Relaxed structures from a DFT study of SiH2I2 adsorbed on Si-terminated TaSi2(10-12) precovered with 11.8 Si per nm²

They can include metastable forms and reference structures, such as a clean host or a free molecule. Learned potentials proposed many of the starting structures, and made any amorphous part.

A slab (H2I2Si79Ta27), relaxed in rev-vdW-DF2 with the first 45 atoms held:
110
Lattice="14.3049 0 0 -4.6427 10.6756 0 0 0 27.5" pbc="T T F"
Si 10.787 1.638 6
Si 6.519 2.264 6.038
Si -0.298 5.197 6
Si 9.74 5.822 6.038
Si 2.923 8.755 6
Si -1.344 9.381 6.038
Si 13.721 0.529 6.488
Si 2.636 4.087 6.488
Si 5.857 7.646 6.488
Ta 8.317 0.564 6.88
Si 4.068 1.101 6.86
Ta 11.538 4.123 6.88
Si 7.289 4.66 6.86
Ta 0.454 7.681 6.88
Si 10.509 8.218 6.86
Ta 0.257 3.004 7.31
Ta 3.478 6.563 7.31
Ta 6.698 10.121 7.31
Ta 1.67 0.107 7.74
Ta 4.891 3.665 7.74
Ta 8.112 7.224 7.74
Si 9.069 3.049 7.759
Si -2.015 6.607 7.759
Si 1.205 10.166 7.759
Si 12.182 1.921 8.132
Si 1.098 5.48 8.132
Si 4.319 9.038 8.132
Si 6.761 2.045 8.581
Si 2.493 2.671 8.62
Si 9.981 5.604 8.581
Si 5.714 6.229 8.62
Si -1.103 9.162 8.581
Si 8.935 9.788 8.62
Si 9.695 0.936 9.069
Si -1.389 4.494 9.069
Si 1.831 8.053 9.069
Si 0.042 1.508 9.442
Si 3.263 5.067 9.442
Si 6.483 8.625 9.442
Ta 4.291 0.971 9.461
Ta 7.512 4.53 9.461
Ta 10.733 8.088 9.461
Ta 10.536 3.411 9.891
Ta -0.548 6.97 9.891
Ta 2.672 10.528 9.891
Si 5.05 3.465 10.304
Si 8.243 7.004 10.287
Ta 4.082 7.638 10.336
Si -2.827 10.559 10.282
Ta 11.937 0.521 10.355
Ta 0.861 4.088 10.357
Si 8.184 2.294 10.72
Si 11.39 5.868 10.67
Si 0.306 9.413 10.7
Si 2.752 2.482 11.148
Si 5.97 6.02 11.137
Si 9.187 9.607 11.137
Si 12.786 3.103 11.199
Si 4.902 10.146 11.185
Si 1.688 6.65 11.288
Si 8.891 4.883 11.643
Si 5.675 1.348 11.652
Si -2.156 8.421 11.653
Ta 0.327 1.406 12.041
Ta 3.551 4.951 12.018
Si 10.364 1.941 12.15
Si -0.74 5.499 12.135
Ta 6.769 8.496 12.098
Si 2.452 9.025 12.104
Ta 9.718 7.379 12.333
Ta 3.224 0.229 12.358
Ta 6.517 3.803 12.419
Ta 11.104 4.502 12.844
Ta 7.855 0.884 12.935
Si 4.261 7.373 12.948
Ta 0.051 8.046 12.946
Si 12.123 0.298 13.013
Si 1.21 3.898 12.988
Si 4.192 2.649 13.233
Si -3.674 9.733 13.237
Si 7.401 6.183 13.298
Si 0.862 10.45 13.632
Si 12.877 2.648 13.655
Si 8.943 3.259 13.696
Si -2.441 6.877 13.703
Si 5.281 10.181 13.66
Si 1.919 1.702 14.189
Si 5.139 5.206 14.23
Si 2.343 7.948 14.422
Si 8.487 8.711 14.351
Si 0.184 5.836 14.491
Si 2.548 5.549 14.626
Si 13.916 0.506 14.74
Si 9.355 6.345 14.73
Si 6.014 7.673 14.724
Si 6.877 2.948 14.829
Si -1.271 9.804 14.764
Si -1.743 4.406 15.153
Si 6.775 0.728 15.453
Si 3.75 9.702 15.454
Si 3.698 2.592 15.558
Si 10.151 4.275 15.591
Si -1.259 7.595 15.585
Si 4.583 0.488 16.375
Si 3.998 4.824 16.367
H -0.396 2.319 17.355
I 11.262 0.409 17.452
I -3.756 10.079 18.032
Si 13.483 1.178 18.211
H 13.378 1.55 19.646

A slab (H2I2Si79Ta27), relaxed in rev-vdW-DF2 with the first 45 atoms held:
110
Lattice="14.3049 0 0 -4.6427 10.6756 0 0 0 27.5" pbc="T T F"
Si 10.787 1.638 6
Si 6.519 2.264 6.038
Si -0.298 5.197 6
Si 9.74 5.822 6.038
Si 2.923 8.755 6
Si -1.344 9.381 6.038
Si 13.721 0.529 6.488
Si 2.636 4.087 6.488
Si 5.857 7.646 6.488
Ta 8.317 0.564 6.88
Si 4.068 1.101 6.86
Ta 11.538 4.123 6.88
Si 7.289 4.66 6.86
Ta 0.454 7.681 6.88
Si 10.509 8.218 6.86
Ta 0.257 3.004 7.31
Ta 3.478 6.563 7.31
Ta 6.698 10.121 7.31
Ta 1.67 0.107 7.74
Ta 4.891 3.665 7.74
Ta 8.112 7.224 7.74
Si 9.069 3.049 7.759
Si -2.015 6.607 7.759
Si 1.205 10.166 7.759
Si 12.182 1.921 8.132
Si 1.098 5.48 8.132
Si 4.319 9.038 8.132
Si 6.761 2.045 8.581
Si 2.493 2.671 8.62
Si 9.981 5.604 8.581
Si 5.714 6.229 8.62
Si -1.103 9.162 8.581
Si 8.935 9.788 8.62
Si 9.695 0.936 9.069
Si -1.389 4.494 9.069
Si 1.831 8.053 9.069
Si 0.042 1.508 9.442
Si 3.263 5.067 9.442
Si 6.483 8.625 9.442
Ta 4.291 0.971 9.461
Ta 7.512 4.53 9.461
Ta 10.733 8.088 9.461
Ta 10.536 3.411 9.891
Ta -0.548 6.97 9.891
Ta 2.672 10.528 9.891
Si 5.05 3.465 10.304
Si 8.243 7.004 10.287
Ta 4.082 7.638 10.336
Si -2.827 10.559 10.282
Ta 11.937 0.522 10.355
Ta 0.861 4.088 10.357
Si 8.184 2.294 10.72
Si 11.39 5.868 10.67
Si 0.306 9.413 10.7
Si 2.752 2.482 11.148
Si 5.97 6.02 11.137
Si 9.187 9.607 11.137
Si 12.786 3.103 11.199
Si 4.902 10.146 11.185
Si 1.688 6.65 11.288
Si 8.891 4.883 11.643
Si 5.675 1.348 11.652
Si -2.156 8.421 11.653
Ta 0.327 1.406 12.041
Ta 3.551 4.951 12.018
Si 10.364 1.941 12.15
Si -0.74 5.499 12.135
Ta 6.769 8.496 12.098
Si 2.452 9.025 12.103
Ta 9.718 7.379 12.333
Ta 3.224 0.229 12.357
Ta 6.517 3.803 12.418
Ta 11.104 4.502 12.844
Ta 7.855 0.884 12.936
Si 4.261 7.374 12.948
Ta 0.051 8.046 12.946
Si 12.124 0.299 13.013
Si 1.21 3.898 12.989
Si 4.192 2.649 13.233
Si -3.673 9.733 13.237
Si 7.401 6.183 13.299
Si 0.862 10.45 13.632
Si 12.877 2.648 13.654
Si 8.943 3.26 13.696
Si -2.442 6.877 13.703
Si 5.281 10.182 13.66
Si 1.92 1.702 14.188
Si 5.139 5.206 14.23
Si 2.343 7.948 14.421
Si 8.487 8.711 14.351
Si 0.183 5.837 14.491
Si 2.547 5.548 14.627
Si 13.918 0.504 14.739
Si 9.355 6.346 14.731
Si 6.014 7.675 14.723
Si 6.877 2.949 14.829
Si -1.271 9.805 14.764
Si -1.743 4.406 15.152
Si 6.775 0.729 15.453
Si 3.749 9.703 15.452
Si 3.699 2.593 15.559
Si 10.151 4.275 15.591
Si -1.259 7.596 15.585
Si 4.583 0.489 16.375
Si 3.997 4.826 16.368
H -0.397 2.333 17.334
I 11.257 0.424 17.438
I -3.763 10.094 18.037
Si 13.478 1.198 18.197
H 13.371 1.581 19.63

A slab (H2I2Si79Ta27), relaxed in rev-vdW-DF2 with the first 45 atoms held:
110
Lattice="14.3049 0 0 -4.6427 10.6756 0 0 0 27.5" pbc="T T F"
Si 10.787 1.638 6
Si 6.519 2.264 6.038
Si -0.298 5.197 6
Si 9.74 5.822 6.038
Si 2.923 8.755 6
Si -1.344 9.381 6.038
Si 13.721 0.529 6.488
Si 2.636 4.087 6.488
Si 5.857 7.646 6.488
Ta 8.317 0.564 6.88
Si 4.068 1.101 6.86
Ta 11.538 4.123 6.88
Si 7.289 4.66 6.86
Ta 0.454 7.681 6.88
Si 10.509 8.218 6.86
Ta 0.257 3.004 7.31
Ta 3.478 6.563 7.31
Ta 6.698 10.121 7.31
Ta 1.67 0.107 7.74
Ta 4.891 3.665 7.74
Ta 8.112 7.224 7.74
Si 9.069 3.049 7.759
Si -2.015 6.607 7.759
Si 1.205 10.166 7.759
Si 12.182 1.921 8.132
Si 1.098 5.48 8.132
Si 4.319 9.038 8.132
Si 6.761 2.045 8.581
Si 2.493 2.671 8.62
Si 9.981 5.604 8.581
Si 5.714 6.229 8.62
Si -1.103 9.162 8.581
Si 8.935 9.788 8.62
Si 9.695 0.936 9.069
Si -1.389 4.494 9.069
Si 1.831 8.053 9.069
Si 0.042 1.508 9.442
Si 3.263 5.067 9.442
Si 6.483 8.625 9.442
Ta 4.291 0.971 9.461
Ta 7.512 4.53 9.461
Ta 10.733 8.088 9.461
Ta 10.536 3.411 9.891
Ta -0.548 6.97 9.891
Ta 2.672 10.528 9.891
Si 5.049 3.464 10.303
Si 8.244 7.004 10.287
Ta 4.081 7.638 10.332
Si -2.828 10.559 10.284
Ta 11.936 0.52 10.355
Ta 0.862 4.086 10.357
Si 8.184 2.294 10.719
Si 11.391 5.867 10.669
Si 0.306 9.413 10.7
Si 2.751 2.48 11.15
Si 5.97 6.019 11.134
Si 9.188 9.606 11.141
Si 12.787 3.101 11.199
Si 4.901 10.148 11.18
Si 1.69 6.649 11.288
Si 8.893 4.882 11.639
Si 5.674 1.347 11.653
Si -2.157 8.419 11.659
Ta 3.554 4.952 12.02
Ta 0.323 1.404 12.055
Si 10.367 1.937 12.15
Si -0.739 5.498 12.131
Ta 6.765 8.495 12.088
Si 2.454 9.024 12.102
Ta 9.72 7.375 12.335
Ta 3.225 0.226 12.359
Ta 6.517 3.803 12.416
Ta 11.105 4.498 12.839
Ta 7.854 0.887 12.934
Si 4.263 7.38 12.94
Ta 0.056 8.045 12.945
Si 12.125 0.29 13.018
Si 1.215 3.895 12.988
Si 4.192 2.649 13.228
Si 7.4 6.18 13.291
Si -3.678 9.732 13.253
Si 0.864 10.45 13.633
Si 12.875 2.651 13.655
Si 8.941 3.263 13.688
Si -2.442 6.871 13.711
Si 5.28 10.183 13.654
Si 1.922 1.694 14.195
Si 5.144 5.202 14.238
Si 8.46 8.7 14.33
Si 2.359 7.957 14.426
Si 0.192 5.827 14.479
Si 2.553 5.557 14.626
Si 9.349 6.337 14.726
Si 6.018 7.672 14.71
Si 13.908 0.499 14.783
Si 6.883 2.959 14.834
Si -1.262 9.798 14.762
Si -1.745 4.414 15.15
Si 6.787 0.734 15.45
Si 3.77 9.712 15.466
Si 3.708 2.586 15.552
Si 10.15 4.274 15.589
Si -1.235 7.585 15.578
Si 4.599 0.486 16.368
Si 3.987 4.813 16.369
H 7.26 9.62 17.148
I 10.362 8.955 17.852
I 7.101 6.545 18.18
Si 7.929 8.856 18.238
H 7.647 9.419 19.584

A slab (H2I2Si79Ta27), relaxed in rev-vdW-DF2 with the first 45 atoms held:
110
Lattice="14.3049 0 0 -4.6427 10.6756 0 0 0 27.5" pbc="T T F"
Si 10.787 1.638 6
Si 6.519 2.264 6.038
Si -0.298 5.197 6
Si 9.74 5.822 6.038
Si 2.923 8.755 6
Si -1.344 9.381 6.038
Si 13.721 0.529 6.488
Si 2.636 4.087 6.488
Si 5.857 7.646 6.488
Ta 8.317 0.564 6.88
Si 4.068 1.101 6.86
Ta 11.538 4.123 6.88
Si 7.289 4.66 6.86
Ta 0.454 7.681 6.88
Si 10.509 8.218 6.86
Ta 0.257 3.004 7.31
Ta 3.478 6.563 7.31
Ta 6.698 10.121 7.31
Ta 1.67 0.107 7.74
Ta 4.891 3.665 7.74
Ta 8.112 7.224 7.74
Si 9.069 3.049 7.759
Si -2.015 6.607 7.759
Si 1.205 10.166 7.759
Si 12.182 1.921 8.132
Si 1.098 5.48 8.132
Si 4.319 9.038 8.132
Si 6.761 2.045 8.581
Si 2.493 2.671 8.62
Si 9.981 5.604 8.581
Si 5.714 6.229 8.62
Si -1.103 9.162 8.581
Si 8.935 9.788 8.62
Si 9.695 0.936 9.069
Si -1.389 4.494 9.069
Si 1.831 8.053 9.069
Si 0.042 1.508 9.442
Si 3.263 5.067 9.442
Si 6.483 8.625 9.442
Ta 4.291 0.971 9.461
Ta 7.512 4.53 9.461
Ta 10.733 8.088 9.461
Ta 10.536 3.411 9.891
Ta -0.548 6.97 9.891
Ta 2.672 10.528 9.891
Si 5.05 3.465 10.303
Si 8.243 7.005 10.287
Ta 4.081 7.638 10.336
Si -2.828 10.559 10.283
Ta 11.937 0.522 10.355
Ta 0.861 4.088 10.358
Si 8.185 2.293 10.72
Si 11.391 5.869 10.668
Si 0.305 9.412 10.701
Si 2.751 2.481 11.149
Si 5.969 6.02 11.137
Si 9.188 9.607 11.135
Si 12.787 3.101 11.2
Si 4.902 10.147 11.182
Si 1.688 6.65 11.289
Si 8.888 4.885 11.642
Si 5.676 1.347 11.653
Si -2.158 8.422 11.656
Ta 0.328 1.407 12.046
Ta 3.55 4.952 12.019
Si 10.363 1.937 12.149
Si -0.738 5.498 12.137
Ta 6.769 8.498 12.097
Si 2.451 9.025 12.104
Ta 9.718 7.381 12.333
Ta 3.225 0.227 12.359
Ta 6.519 3.803 12.417
Ta 11.1 4.5 12.836
Ta 7.856 0.885 12.936
Si 4.261 7.376 12.946
Si 12.13 0.297 13.016
Si 1.208 3.899 12.991
Ta 0.048 8.047 12.951
Si 4.195 2.652 13.226
Si -3.68 9.739 13.235
Si 7.4 6.184 13.296
Si 0.861 10.452 13.642
Si 12.879 2.651 13.661
Si 8.944 3.26 13.694
Si -2.443 6.872 13.704
Si 5.286 10.19 13.656
Si 1.93 1.698 14.191
Si 5.14 5.204 14.229
Si 8.484 8.721 14.345
Si 2.345 7.948 14.423
Si 0.19 5.846 14.505
Si 2.551 5.545 14.631
Si 9.351 6.355 14.727
Si 6.014 7.673 14.719
Si 13.92 0.523 14.761
Si 6.88 2.956 14.833
Si -1.28 9.804 14.767
Si -1.757 4.439 15.126
Si 3.759 9.708 15.449
Si 6.786 0.734 15.456
Si 3.709 2.596 15.55
Si 10.144 4.286 15.588
Si -1.262 7.596 15.591
Si 4.593 0.494 16.361
Si 4.002 4.823 16.371
I 11.118 0.88 17.325
I 0.449 2.809 17.872
H 11.743 3.84 18.511
Si 12.424 2.525 18.633
H 12.476 2.032 20.034

A slab (H2I2Si79Ta27), relaxed in rev-vdW-DF2 with the first 45 atoms held:
110
Lattice="14.3049 0 0 -4.6427 10.6756 0 0 0 27.5" pbc="T T F"
Si 10.787 1.638 6
Si 6.519 2.264 6.038
Si -0.298 5.197 6
Si 9.74 5.822 6.038
Si 2.923 8.755 6
Si -1.344 9.381 6.038
Si 13.721 0.529 6.488
Si 2.636 4.087 6.488
Si 5.857 7.646 6.488
Ta 8.317 0.564 6.88
Si 4.068 1.101 6.86
Ta 11.538 4.123 6.88
Si 7.289 4.66 6.86
Ta 0.454 7.681 6.88
Si 10.509 8.218 6.86
Ta 0.257 3.004 7.31
Ta 3.478 6.563 7.31
Ta 6.698 10.121 7.31
Ta 1.67 0.107 7.74
Ta 4.891 3.665 7.74
Ta 8.112 7.224 7.74
Si 9.069 3.049 7.759
Si -2.015 6.607 7.759
Si 1.205 10.166 7.759
Si 12.182 1.921 8.132
Si 1.098 5.48 8.132
Si 4.319 9.038 8.132
Si 6.761 2.045 8.581
Si 2.493 2.671 8.62
Si 9.981 5.604 8.581
Si 5.714 6.229 8.62
Si -1.103 9.162 8.581
Si 8.935 9.788 8.62
Si 9.695 0.936 9.069
Si -1.389 4.494 9.069
Si 1.831 8.053 9.069
Si 0.042 1.508 9.442
Si 3.263 5.067 9.442
Si 6.483 8.625 9.442
Ta 4.291 0.971 9.461
Ta 7.512 4.53 9.461
Ta 10.733 8.088 9.461
Ta 10.536 3.411 9.891
Ta -0.548 6.97 9.891
Ta 2.672 10.528 9.891
Si 5.049 3.464 10.303
Si 8.242 7.003 10.286
Ta 4.081 7.638 10.333
Si -2.828 10.56 10.285
Ta 11.938 0.522 10.356
Ta 0.862 4.088 10.358
Si 8.185 2.293 10.72
Si 11.392 5.868 10.666
Si 0.306 9.413 10.7
Si 5.969 6.019 11.134
Si 9.188 9.607 11.14
Si 2.75 2.479 11.151
Si 12.788 3.102 11.198
Si 4.904 10.147 11.18
Si 1.688 6.649 11.287
Si 8.891 4.884 11.642
Si 5.676 1.344 11.654
Si -2.158 8.422 11.654
Ta 3.551 4.95 12.016
Ta 0.325 1.405 12.06
Si -0.739 5.5 12.136
Ta 6.768 8.495 12.096
Si 2.45 9.026 12.101
Si 10.362 1.94 12.152
Ta 9.719 7.377 12.33
Ta 3.225 0.227 12.363
Ta 6.52 3.801 12.415
Ta 11.106 4.504 12.837
Ta 7.859 0.885 12.933
Si 4.261 7.375 12.942
Ta 0.05 8.05 12.945
Si 12.122 0.298 13.02
Si 1.21 3.901 12.991
Si 4.196 2.651 13.227
Si -3.679 9.731 13.246
Si 7.403 6.179 13.292
Si 0.869 10.455 13.649
Si 12.874 2.659 13.654
Si 8.94 3.265 13.698
Si -2.442 6.877 13.702
Si 5.277 10.171 13.653
Si 1.933 1.7 14.2
Si 5.14 5.209 14.223
Si 8.486 8.712 14.34
Si 2.338 7.934 14.414
Si 0.19 5.851 14.493
Si 2.551 5.535 14.63
Si 9.334 6.374 14.739
Si 6.014 7.671 14.718
Si 13.908 0.504 14.776
Si 6.862 2.937 14.82
Si -1.267 9.801 14.768
Si -1.746 4.426 15.145
Si 3.761 9.668 15.449
Si 6.816 0.72 15.465
Si 3.723 2.598 15.554
Si 10.147 4.308 15.57
Si -1.262 7.593 15.589
H 10.662 1.288 15.955
Si 4.617 0.492 16.351
Si 4.014 4.828 16.367
Si 10.893 1.298 17.429
H 11.908 2.301 17.84
I 7.042 9.741 18.09
I 8.761 1.838 18.544
